[r2SCAN meta-GGA] non-crystalline In–Ga–Zn oxide with [In]:[Ga]:[Zn] = 1:4:1, Ga atom (bonded to 5 O at 1.84 to 2.08 Å), sample 8, generated by quenching, no defect introduced (remark: such values missed their lab check; a learned potential made the glass): ⁷¹Ga NMR quadrupolar coupling parameter C_Q = -17.3 MHz, η (EFG) = 0.78
[HSE06 on r2SCAN geometries] a-In-Ga-O (cation ratio In:Ga = 1:5), Ga atom (with a share of the trapped electrons; neighbours O at 1.87, 1.88 and 1.92 Å; nearest metal Ga at 2.41 Å; 2.88 Å from the defect) at interstitial H (charge -1; as a hydroxyl; nearest metals Ga at 2.6 Å, Ga at 2.7 Å, Ga at 2.8 Å, Ga at 2.9 Å and Ga at 3.0 Å) (remark: such values missed their lab check; a learned potential made the glass; metals trap two of the electrons, and in HSE06 such forms are almost never as stable as charge +1; includes a lasting rearrangement of the glass): ⁷¹Ga NMR quadrupolar coupling parameter C_Q = -22.7 MHz, η (EFG) = 0.56